First-principles data

gas-phase dissociative electron attachment e⁻ + SiEtCl → SiCl + C2H5⁻; B2GP-PLYP-D3(BJ)//ωB97X-D3(BJ) (remark: not checked against measurements); thermodynamic energy threshold E<sub>thr</sub> at 0 K 3.22 eV
reaction MoBr<sub>2</sub>(g) + e⁻ → MoBr⁻(g) + Br(g); ωB97M-V//ωB97X-D3(BJ) (remark: not checked against measurements); thermodynamic energy threshold E<sub>thr</sub> at 0 K 1.98 eV
gas-phase dissociative ionization e⁻ + Mo(O)EtCl → Mo(O)Et⁺ (rearranged) + Cl + 2 e⁻; CCSD(T)//ωB97X-D3(BJ) (remark: not checked against measurements; some of this molecule's thresholds have a large triples correction; a ground state's spin is unsure); thermodynamic energy threshold E<sub>thr</sub> at 0 K 11.86 eV
gas-phase dissociative electron attachment e⁻ + GaPhCl2 → GaPhCl + Cl⁻; PBE0-D3(BJ)//ωB97X-D3(BJ) (remark: not checked against measurements); thermodynamic energy threshold E<sub>thr</sub> at 0 K 0.84 eV
gas-phase dissociative electron attachment e⁻ + ZnCl2(PMe3) → ZnCl(PMe3)⁻ (as loosely held pieces) + Cl; PBE0-D3(BJ)//ωB97X-D3(BJ) (remark: not checked against measurements); thermodynamic energy threshold E<sub>thr</sub> at 0 K 3.09 eV
dissociative electron attachment to gas-phase CF<sub>2</sub>Br yielding F⁻ and CFBr; B2GP-PLYP-D3(BJ)//ωB97X-D3(BJ) (remark: not checked against measurements); thermodynamic energy threshold E<sub>thr</sub> at 0 K 0.70 eV
electron-impact cracking of SnCl<sub>3</sub>(OH) gas to SnCl<sub>3</sub>⁺ + OH + 2e⁻; B2GP-PLYP-D3(BJ)//ωB97X-D3(BJ) (remark: not checked against measurements); thermodynamic energy threshold E<sub>thr</sub> at 0 K 12.25 eV
gas-phase dissociative ionization e⁻ + disilazane → SiH3NH + SiH3⁺ + 2 e⁻; PBE0-D3(BJ)//ωB97X-D3(BJ) (remark: not checked against measurements); thermodynamic energy threshold E<sub>thr</sub> at 0 K 12.65 eV
the gas-phase dissociative electron attachment e⁻ + RuCp(CO) → Ru(CO) + Cp⁻; ωB97M-V//ωB97X-D3(BJ) (remark: not checked against measurements); thermodynamic energy threshold E<sub>thr</sub> at 0 K 1.78 eV
gas-phase dissociative electron attachment e⁻ + GaCl2(OtBu) → GaCl(OtBu) + Cl⁻; ωB97M-V//ωB97X-D3(BJ) (remark: not checked against measurements); thermodynamic energy threshold E<sub>thr</sub> at 0 K 0.61 eV
the gas-phase ion-pair formation e⁻ + SiCl2(NCMe) → SiCl2⁻ + MeCN⁺ + e⁻, NCMe: acetonitrile; r2SCAN-D4//ωB97X-D3(BJ) (remark: not checked against measurements); thermodynamic energy threshold E<sub>thr</sub> at 0 K 10.84 eV
gas-phase dissociative ionization e⁻ + HfCl4(NHMe2) → HfCl4⁺ + HNMe2 + 2 e⁻; ωB97M-V//ωB97X-D3(BJ) (remark: not checked against measurements); thermodynamic energy threshold E<sub>thr</sub> at 0 K 12.57 eV